A Zn monovacancy in zinc thiogallate (space group P-42m, no. 111) was studied in r2SCAN with HSE06 band edges (remark: further charges may be stable), where its unpaired electrons (charge +2) equals 0.00, its unpaired electrons (charge 0) equals 0.00, its unpaired electrons (charge -1) equals 1 and its unpaired electrons (charge -2) equals 0.00.
Within HSE06 hybrid DFT, the (111) surface of ZrPtSn (space group F-43m) (ending in Sn over Pt, from the bulk band edges) is found to have an electron affinity of 3.4 eV.